DFT results

With r²SCAN, we obtain for a neutral P vacancy in Ag2CuPS4 [I-4] (P-rich limit) a unrelaxed formation energy of 5.34 eV and a change of net moment of 1 μB. Calculations on the (31-1) Ba2BiCu2S5 surface [C2/m] (outermost layer Cu, subsurface Ba) with r²SCAN yield a work function of 4.19 eV. With r²SCAN, we obtain for Sr2Mn3Sb2O2 [I4/mmm] a computed band gap with spin-orbit coupling of 0.00 eV. Calculations on the (011) surface of SrGeO3 [P-1] (ending in Sr (out of SrO2) over O, 2 O (out of GeO3), O, SrGe, GeO (out of GeO3), O, Sr, 2 O (out of SrO2) and Ge2O2) with r²SCAN yield a surface energy of 0.84 J/m².